Simulation summary

| Crystal | System | Functional | Remark | Reaction threshold energy from thermochemistry at 0 K [eV] |
|---|---|---|---|---|
| gas-phase ion-pair formation e⁻ + Fe(CO)3(thf) → Fe(CO)2(thf)⁻ + CO⁺ + e⁻ | thf: tetrahydrofuran | r²SCAN-D4//ωB97X-D3(BJ) | not checked against measurements; a ground state's spin is unsure | 15.59 |
| gas-phase ion-pair formation e⁻ + MeSH → SMe⁺ (rearranged) + H⁻ + e⁻ | parent molecule: methanethiol | CCSD(T)//ωB97X-D3(BJ) | not checked against measurements | 10.82 |
| gas-phase dissociative ionization e⁻ + AlMe2(StBu) → AlMe(StBu) + CH3⁺ + 2 e⁻ | - | CCSD(T)//ωB97X-D3(BJ) | not checked against measurements | 13.30 |
| electron-impact ionization of Ti(iPr)Cl3 in the gas phase with cleavage to iPr⁺ + neutral TiCl3, leaving 2 free electrons | - | CCSD(T)//ωB97X-D3(BJ) | not checked against measurements; some of this molecule's thresholds have a large triples correction | 9.68 |
| gas-phase ion-pair formation e⁻ + CrO2(OH)(OtBu) → CrO(OH)(OtBu)⁺ + O⁻ + e⁻ | - | ωB97M-V//ωB97X-D3(BJ) | not checked against measurements; the double hybrid and the other functionals disagree | 11.13 |
| gas-phase ion-pair formation e⁻ + Ge(Me-amd)2 → Ge(Me-amd)⁺ + Me-amd⁻ + e⁻ | Me-amd: N,N'-dimethylacetamidinato | r²SCAN-D4//ωB97X-D3(BJ) | not checked against measurements | 7.15 |
| the gas-phase ion-pair formation e⁻ + YCl3(PMe3) → YCl3⁻ + PMe3⁺ + e⁻ | - | B2GP-PLYP-D3(BJ)//ωB97X-D3(BJ) | not checked against measurements | 7.78 |
| gas-phase dissociative electron attachment e⁻ + TiEt4 → TiEt3 + C2H5⁻ | - | ωB97M-V//ωB97X-D3(BJ) | not checked against measurements | 2.74 |
| gas-phase dissociative electron attachment e⁻ + AlMe2(dmp) → AlMe(dmp)⁻ + CH3 | dmp: 3-dimethylaminopropyl | CCSD(T)//ωB97X-D3(BJ) | not checked against measurements | 3.37 |
| gas-phase dissociative electron attachment e⁻ + LaEt2(NH2) → LaEt2 + NH2⁻ | - | r²SCAN-D4//ωB97X-D3(BJ) | not checked against measurements | 3.33 |
| gas-phase dissociative electron attachment e⁻ + Sc(iPr)Cl2 → Sc(iPr)Cl⁻ (rearranged) + Cl | - | ωB97M-V//ωB97X-D3(BJ) | not checked against measurements | 4.44 |
| the gas-phase dissociative ionization e⁻ + CoCl2(thf) → CoCl2 + THF⁺ + 2 e⁻ | thf: tetrahydrofuran | r²SCAN-D4//ωB97X-D3(BJ) | not checked against measurements | 9.90 |